Simulation summary

At the r2SCAN+rVV10 level, a freestanding (001)-oriented antipolar Pbca ZrO2 thin film with a thickness of 6 cation layers (hkl in the 10.1 × 5.3 × 5.1 Å cell setting, NH-for-O substitution at 2 per 53 Å² on each face) (remark: not checked against measurements) shows a diagonal component of the surface stress tensor along the 5.26 Å cell edge (tension positive) of -0.45 N/m, a surface stress f⊥ (perpendicular to the 5.26 Å cell edge, positive for tension) of -0.31 N/m and a shear surface stress abs(f12) (axis 1 along the 5.26 Å lattice vector) of 0.12 N/m.